Computed values

Crystal & Space group & Case & Functional & Remark & Result \\
\hline
a Si vacancy near the interface of Al2O3 on 4H-SiC(0001) & - & 4.0 Å into the 4H-SiC from interface 2, the C face, (000-1), of 4H-SiC against Al2O3, at a site bonded to 4 C & HSE & one site in one model; a metastable level; the defect moves or rebonds away from this site; includes a wider rearrangement of the stack; involves a charge that breaks a bond of the interface's own; a broken-symmetry spin state; this method missed its lab check & ε(0/-1) − E_VBM, 4H-SiC 2.06 eV; 0/-1 defect level measured down from the conduction-band bottom of 4H-SiC 1.07 eV; ε(0/-1) − E_VBM, a-Al₂O₃ 4.59 eV; EC − Et (0/-1, a-Al₂O₃) 0.84 eV \\
aqueous [Hf(C₉H₆NO)(OH)₅]²⁻ ion & - & pentagonal bipyramidal, singlet, ligand bound by 1 phenolic O and 1 ring N; ligand, in any protonation state: 8-hydroxyquinolinate & ωB97M-V/SMD//B3LYP-D4 with no outer waters & - & WBO for the Hf–phenolic O bond of the ligand 0.41; Wiberg bond order between hafnium and the coordinated ring nitrogen 0.27; smallest Hf–O(hydroxide) Wiberg bond index (WBI) 0.60; maximum Hf–OH Wiberg bond index 0.63 \\
hydroxyl-covered m-HfO₂(1̄11) with terminal OH at 2.3/nm², bridging OH at 2.3/nm² and H₂O at 2.3/nm² & - & N atom (bonded to 2 C and Hf; one of 3 alike) of intact adsorbed Hf(NEtMe)4, coverage 0.76 per nm² & HSE06 ΔSCF on r2SCAN+rVV10 geometries & its lab check passed, but had no case like this; at best metastable, as a reacted form is lower; a bond of the surface opens & N 1s core ionization energy (relative to the vacuum level of the surface with no adsorbate, calibrated using one experimental peak) 402.18 eV \\
indium gallium oxide (amorphous, 1 In per 1 Ga) & - & In atom (neighbours O at 2.11, 2.11, 2.13, 2.17, 2.27 and 2.37 Å; nearest metal In at 3.16 Å; 4.71 Å from the defect) at an O vacancy holding one H (charge 0; as H on metal; the missing O was bonded to 2 In and 1 Ga; nearest metals Ga at 2.0 Å, In at 2.0 Å, In at 2.1 Å, In at 3.7 Å and Ga at 3.7 Å) & HSE06 on r2SCAN geometries & a learned potential made the glass; it may ionize in a larger cell; this form is never the stable one in HSE06 & s-projected atomic spin population (PAW sphere) 0.005 electrons; p component of the local spin magnetization in the PAW sphere 0.002 electrons; d spin density integrated over the atom's PAW sphere 0.001 electrons \\
a-InGaZnO (In:Ga:Zn = 2:1:3) & - & O atom (bonded to 2 In and 1 Zn; 3.30 Å from the defect) at an O vacancy (charge +2; the missing O was bonded to 2 In and 2 Zn; nearest metals In at 2.4 Å, In at 2.4 Å, Zn at 2.6 Å, Zn at 3.4 Å and Zn at 3.5 Å) & HSE06 on r2SCAN geometries & such values missed their lab check; a learned potential made the glass & ¹⁷O quadrupole coupling constant (C_Q) 5.46 MHz \\
bare, unpassivated (100) MgO & - & Cl atom (bonded to Si, and to Mg of the surface; Cl-Si 2.29 Å, Cl-surface Mg 2.49 Å; one of 2 alike) of intact adsorbed SiHCl3, coverage 0.71 per nm² & r2SCAN+rVV10 & a bond of the surface opens & height h above the top non-H atom of the adsorbate-free slab 2.6 Å \\
ScAl & #221 & calcium diffusing by the vacancy mechanism, starting from Ca on Al's site and a vacancy of Al, whose lowest pair has Ca moved to Sc's site & PBEsol on r2SCAN geometries & the same calculation in r2SCAN missed its lab check; the whole cell distorts, so it may depend on the cell's size; an upper bound & activation energy of diffusion at a fixed vacancy concentration 2.60 eV \\
otherwise clean GaAs(001)-c(4×4)α & - & reaction AsH2C(CH3)3(g) + CH3* → AsHC(CH3)3* + CH4(g) (exchange with a surface group; the molecule's H atom bonds to the surface group's C atom, and the rest of the molecule stays on the surface) at a surface Ga atom, a neighbouring As bears H, the dimer is the middle one of its block, 1.28 nm² cell & RPBE//r2SCAN+rVV10 & not checked against measurements & activation barrier relative to the adsorbed state 1.45 eV; transition-state energy relative to the separated reactants 1.39 eV; energy barrier of the reverse surface reaction, from adsorbed products 1.15 eV \\
a single Rh adatom on Si(100)-(2×1), with one H on each dimer atom & - & - & r2SCAN+rVV10 & this method missed its lab check on metal adatoms; one such structure, met by chance & adsorption energy of the atom from vacuum, after it has incorporated into or reconstructed the surface -4.773 eV \\
rutile GeO₂ & #136 & germanium-site copper (CuGe), net spin 3 μB at charge 0 and 2 μB at charge -1 & DD-r2SCAN & - & (0/1−) CTL above the VBM 1.02 eV; (0/1−) CTL below the CBM 3.98 eV \\
the reaction Co(iPr-amd)2* → Co(CH3CH(CH3)NC(CH2)NCH(CH3)CH3)(iPr-amd)* + H* on Si-terminated CoSi2(111) precovered with 0.7 iPr-amd per nm² & - & 1.49 nm² cell, iPr-amd: N,N'-diisopropylacetamidinate & RPBE//rev-vdW-DF2 & the barrier may be far too high, as the path may not begin at the reactant's lowest pose; may be bound too weakly, as this method favours another spin; the top lies below the separated reactants or products & Ea,app (from the gas-phase reactant) 1.94 eV \\
beta-Si₃N₄ & - & germanium-hafnium pair (GeSi–HfSi), net spin 1 μB at charge -1 and 0 μB at charge -2, in a metastable form at charge -2 & DD-r2SCAN & one charge is never the lowest (negative U) & (1−/2−) CTL above the VBM 5.75 eV; (1−/2−) CTL below the CBM 1.20 eV \\
adlayer of Me-amd on Al/Cu-terminated θ-CuAl2(101) & - & 1.41 nm² cell, Me-amd: N,N'-dimethylacetamidinate & rev-vdW-DF2 & the surface itself rearranges; at best metastable in rev-vdW-DF2 & work function at an adsorbate density of 3.6 nm⁻² 1.96 eV; average Bader charge per adsorbate at a coverage of 3.6 nm⁻² -0.95 e \\
planar-constrained hexagonal h-AlN with 16.7% of the cations replaced by Ga and 16.7% by La & - & stress-free, one quasi-random Al32Ga8La8N48 cell & r2SCAN+rVV10 & - & cell volume normalized per cation site 23.44 Å3; ratio of lattice constants c/a 1.317 \\
the reaction SiF4* → SiF3* + F* on Si-terminated Mo5Si3(110) & - & - & RPBE//rev-vdW-DF2 & - & forward barrier Ea,fwd, referenced to the adsorbed reactant 1.07 eV; Ea,app (from the gas-phase reactant) 1.17 eV \\
a single H adatom on bare GaN(10-10) & - & - & rev-vdW-DF2 & the same calculation in r2SCAN+rVV10 missed its lab check on barriers; the saddle lies beneath the surface & activation energy for surface diffusion by hopping, second-lowest-barrier direction 2.160 eV \\
CH₂CHCH adsorbed on Si-terminated MnP-type RhSi(011) (axes b < a < c) precovered with 6.3 Cl per nm² & - & 1.58 nm² cell & rev-vdW-DF2 & - & Bader charge on the adsorbate (net) -0.15 e; Δφ on adsorption -0.21 eV; highest-frequency harmonic mode of the adsorbate 3050 cm⁻¹ \\
*CH₃OH + *I → *CH₃O + *HI on Mo(111) & - & - & rev-vdW-DF2 & this method missed its lab check; the top lies below the separated reactants or products & activation barrier with respect to the separately adsorbed reactants 1.30 eV \\
α-cristobalite SiO₂(101) surface with 4.9 F atoms per nm² & - & surface F atom (bonded to Zr of the adsorbate; 0.7 Å above the adsorbate-free surface's top heavy atom) beside reacted ZrCp(NMe2)3 (split into C9H17FN2Zr (with F from the slab, with no bond to the surface) and C2H6N (on Si)), coverage 0.61 per nm² & r2SCAN on r2SCAN+rVV10 geometries & other products may be lower & Bader atomic charge q(F) in the electronic ground state -0.75 e; net Bader charge of the core-ionized fluorine atom, core-hole charge included 0.00 e \\
zinc-blende ZnS(110) with one H₂S per top-layer Zn, one third dissociated into SH and H & - & etch step *Zn + *SH + HCl(g) → *Zn-Cl + H2S(g) (HCl turning SH into H2S), 1.22 nm² cell & transition-state theory on RPBE//r2SCAN+rVV10 & not checked against measurements; the reference surface relaxed to a lower form & log10 of the pseudo-first-order rate constant in s⁻¹ per free site, from the gas at 1 Torr and 25 °C -8.3; log10 of the pseudo-first-order rate constant in s⁻¹ per free site, from the gas at 1 Torr and 250 °C -3.8; log10 of the pseudo-first-order rate constant in s⁻¹ per free site, from the gas at 1 Torr and 600 °C -1.3 \\
otherwise H-terminated diamond (111) surface & - & reaction SiH2(g) → SiH2* (addition to dangling bonds; the Si atom bridges the two sites) at two neighbouring top atoms (bare C and bare C), 0.88 nm² cell & RPBE//r2SCAN+rVV10 & r2SCAN+rVV10 missed its lab check on barriers; a lower path may exist; a spin crossing wasn't calculated & activation barrier relative to the adsorbed state 0.04 eV; activation energy for the back reaction 1.45 eV \\
zincblende BN & - & nitrogen vacancy (VN), net spin 0 μB at charge +3 and 1 μB at charge +2 & DD-r2SCAN & - & generalised configuration coordinate offset ΔQ between the +3 and +2 charge states 0.88 amu^½ Å; largest shift in atomic position between the relaxed +3 and +2 charge states 0.12 Å \\
a-HfO₂/a-SiO₂ between TiN(001) electrodes with 1.7 extra O atoms per nm² & - & Si atom (bonded to 3 O at 1.61 to 1.67 Å and 1 Si at 2.41 Å; 1.5 Å from the defect's centre; 4.2 Å into the amorphous SiO2 from the electrode's outer plane) at an O vacancy (4.1 Å into the amorphous SiO2 from the electrode's outer plane) in a stack & LAK ΔSCF on r2SCAN geometries & atoms' shifts narrowly missed their lab check; one small model of the interface; the stack has a lower, rebuilt form; the shift's zero is unsure by a few tenths of an eV; the frozen core made Si's shifts 12% too large in test molecules & Si 2p core-level shift relative to the mean binding energy 3 to 5.5 Å from the metal in defect-free amorphous SiO₂ -0.20 eV \\
amorphous Hf2Si2O5N2 & - & one H2 molecule, at one cell's lowest site, centred 2.18 Å from the nearest atom of the undisturbed glass, closest contact H to Hf 2.20 Å, at rest & r2SCAN+rVV10 & a learned potential made the glass & net AIM charge on the molecule 0.00 e; molecular bond length 0.763 Å; maximum displacement d_max of any glass atom 0.20 Å; strain energy of the glass network 0.07 eV \\
dissociation of adsorbed HCl into adsorbed Cl and H on the Si-terminated Mo₃Si(110) surface precovered with 8.9 C per nm² & - & 1.35 nm² cell & optB88-vdW//rev-vdW-DF2 & the same calculation in rev-vdW-DF2 missed its lab check on clean surfaces' barriers; the surface itself rearranges; may include a further rebuilding of the surface & forward barrier Ea,fwd, referenced to the adsorbed reactant 0.27 eV; reverse Ea relative to isolated adsorbed products 2.05 eV \\
aqueous cleavage of the Si-C bond of Si(OH)-CH2 at a corner of the cage Si4(CH2)6, whose other corners bear H (a cluster model of SiC) by water & - & 3 further explicit waters, in pure water, an alternative to the lowest path found, associative path & r2SCAN-D4/SMD//B3LYP-D4 & this method missed its lab check & Δ‡G at 25 °C (greatest increase from the reactants or any preceding local minimum) 198.3 kJ mol⁻¹ \\
4H-SiC & - & aluminum-oxygen pair (Al_Si–Oᵢ), 4H polytype, charge +1, on the Si site with 4 C at 1.88 to 1.89 Å and the C site with 4 Si at 1.88 to 1.90 Å, atom: O with 1 C at 1.34 Å, 1 Si at 1.72 Å and 1 Al at 1.91 Å, part of the defect & r²SCAN & - & ground-state q_Bader(O) -1.50 e \\
a single Ti adatom on bare TiN(111), ending in Ti & - & - & transition-state theory on rev-vdW-DF2 & the same calculation in r2SCAN+rVV10 missed its lab check on barriers; the search for paths was incomplete & rate constant k_hop(25 °C) per path, easiest direction 5.4e+10 s⁻¹; rate constant k_hop(100 °C) per path, easiest direction 1.2e+11 s⁻¹ \\
rutile SnO₂ & #136 & tin-site cadmium (CdSn), net spin 1 μB at charge -1 and 0 μB at charge -2 & DD-r2SCAN & such values missed their lab check & emission linewidth at 0 K for electron capture by the -1 charge state 0.47 eV; FWHM at 0 K of the luminescence from hole capture by a centre of charge -2 0.44 eV \\
a-InGaZnO (In:Ga:Zn = 5:1:6) & - & In atom (bonded to 5 O; 3.18 Å from the defect) at an O vacancy holding one H (charge -1; as H on metal; the missing O was bonded to 3 In and 1 Zn; nearest metals Zn at 1.7 Å, In at 1.9 Å, In at 2.7 Å, Zn at 3.1 Å and In at 3.2 Å) & r²SCAN & such values missed their lab check, which had only other elements; a learned potential made the glass; metals trap two of the electrons, and in HSE06 such forms are almost never as stable as charge +1 & nuclear quadrupole interaction constant C_Q(¹¹⁵In) -187 MHz; EFG asymmetry parameter η 0.77 \\
clean silicon (001) surface with a 2×1 reconstruction & - & reaction AsH3(g) → AsH2* + H* (dissociative adsorption; AsH2 goes to the As atom and H to the Si atom) at the two atoms of one dimer (bare Si and bare As), 2.36 nm² cell & HSE06-D3(BJ)//r2SCAN+rVV10 & not checked against measurements; its electronic state is in doubt & reaction energy relative to the separated reactants -1.48 eV \\
the reactant complex of the gas-phase protolysis RuOF4 + HN(CH3)2 → RuO(N(CH3)2)F3 + HF & - & singlet & PBE0-D3(BJ)//ωB97X-D3(BJ) & not checked against measurements & ΔH(298 K) relative to separated reactants -120.3 kJ mol⁻¹ \\